Simulation summary

We ran rSCAN on Au₅Ag in No. 187 (remark: doubtful) and found that its average DOS within approximately ±0.4 eV of the Fermi level is 0.307 states/eV per atom.

When the (010) surface of Sc2InN3 in Pmmn (4.5 Å film) is calculated with r2SCAN meta-GGA, the electron affinity is 2.27 eV.

We ran r2SCAN meta-GGA on a Fe dopant on a Zn site in cubic ZnO₂ (12.5% Fe) and found that its a-axis lattice constant is 4.875 Å, its average of the 6 shortest interatomic distances from the doping site is 2.077 Å and its relative change in volume per atom is 0.137 %.

When the (110) surface of MnCo3B2 in Fmm2 (5.4 Å film) is calculated with HSE03, the vacuum work function is 4.13 eV.

We ran r2SCAN+D3(BJ)-ATM on a Ga dopant on an In site (4-fold site) in ScIn₂S₄ in No. 74 (1 in 8) and found that its average DOS within approximately ±0.4 eV of the Fermi level is 0.365 states/eV per atom.

We ran DFT-LDA on a LiTlZnSe₂(0 1 0) slab in No. 12 (4.1 Å film) and found that its electron affinity is 2.88 eV.

We ran PET-OMat-S (machine-learned potential) on PbSn₂ZnSe₃S in No. 1 and found that its volume per atom is 28.8 Å³/atom.

When Zr₄I₈Br₃Cl in No. 8 is calculated with r2SCAN+D3(BJ), the formation energy from the elements is -1.55 eV/atom.

When a Hg₃S₂Se(0 1 0) slab in No. 36 (3.6 Å film) is calculated with HISS+SOC, the electron affinity is 4.11 eV.

We ran r2SCAN meta-GGA on a Zn dopant on an In site in InGaSb₂ in No. 122 (1 in 8) and found that its a-axis lattice constant is 6.305 Å, its unit cell dimension c is 12.62 Å, its average of the 4 shortest interatomic distances from the doping site is 2.658 Å and its relative change in volume per atom is -1.567 %.

We ran HSE06+D3 on SnPt₂Se₆ in No. 162 and found that its average electron effective mass is 0.56 m₀.

We ran GGA-PBEsol on K₄InCl₅ in No. 87 and found that its hole eff. mass (directional harmonic avg.) is 0.820 m₀.